Calculated properties

Within r2SCAN, Sr2CuO2Cl2 [I4/mmm] is found to have a shear modulus of 39.0 GPa, a Young's modulus of 96.5 GPa, a Poisson ratio of 0.24, a density of 4.58 g/cm³, a hydrostatic bulk modulus of 52.0 GPa and a universal anisotropy index of 1.2.

Within r2SCAN, Hf2ZnAl3 [R-3m, No. 166] is found to have a shear modulus of 107 GPa, a Young's modulus of 250 GPa, a Poisson ratio of 0.17, a density of 8.30 g/cm³, a hydrostatic bulk modulus of 128 GPa and a universal anisotropy index of 0.02.